formula	space group	system	functional	result
copper	Fm-3m, #225	(111) cleavage through a layer of interstitial F, 1 F per 4 primitive in-plane unit cells (planar density 4.52 × 10¹⁴ cm⁻²), electrically neutral cell, fracture plane between layers initially 2.06 Å apart	r²SCAN	energy per unit area to pull the two half-crystals rigidly apart by 0.25 Å 0.104 J m⁻²; energy per unit area to pull the two half-crystals rigidly apart by 0.45 Å 0.260 J m⁻²; energy per unit area to pull the two half-crystals rigidly apart by 0.65 Å 0.425 J m⁻²; energy per unit area to pull the two half-crystals rigidly apart by 0.9 Å 0.612 J m⁻²; energy per unit area to pull the two half-crystals rigidly apart by 1.4 Å 0.891 J m⁻²; energy per unit area to pull the two half-crystals rigidly apart by 2.2 Å 1.115 J m⁻²
cobalt	P63/mmc, #194	brittle cleavage along a (0001) sheet of Be solutes occupying Co lattice sites, 1 Be per 4 primitive in-plane unit cells (planar density 4.78 × 10¹⁴ cm⁻²), electrically neutral cell, fracture plane between layers initially 1.98 Å apart	PBEsol	energy per unit area to pull the two half-crystals rigidly apart by 0.25 Å 0.412 J m⁻²; energy per unit area to pull the two half-crystals rigidly apart by 0.45 Å 1.049 J m⁻²; energy per unit area to pull the two half-crystals rigidly apart by 0.55 Å 1.403 J m⁻²; energy per unit area to pull the two half-crystals rigidly apart by 0.65 Å 1.754 J m⁻²; energy per unit area to pull the two half-crystals rigidly apart by 0.9 Å 2.571 J m⁻²; energy per unit area to pull the two half-crystals rigidly apart by 1.4 Å 3.762 J m⁻²
ruthenium	P63/mmc, #194	brittle cleavage along a (0001) sheet of Cu solutes occupying Ru lattice sites, 1 Cu per 4 primitive in-plane unit cells (planar density 3.95 × 10¹⁴ cm⁻²), electrically neutral cell, fracture plane between layers initially 2.13 Å apart	r²SCAN	energy per unit area to pull the two half-crystals rigidly apart by 0.25 Å 0.438 J m⁻²; energy per unit area to pull the two half-crystals rigidly apart by 0.45 Å 1.095 J m⁻²; energy per unit area to pull the two half-crystals rigidly apart by 0.52 Å 1.340 J m⁻²; energy per unit area to pull the two half-crystals rigidly apart by 0.65 Å 1.793 J m⁻²; energy per unit area to pull the two half-crystals rigidly apart by 0.9 Å 2.605 J m⁻²; energy per unit area to pull the two half-crystals rigidly apart by 1.4 Å 3.822 J m⁻²
aluminum	Fm-3m, #225	brittle cleavage along a (111) sheet of Ga solutes occupying Al lattice sites, 1 Ga per 4 primitive in-plane unit cells (planar density 3.63 × 10¹⁴ cm⁻²), electrically neutral cell, fracture plane between layers initially 2.30 Å apart	r²SCAN	decohesion energy for complete rigid separation 1.741 J m⁻²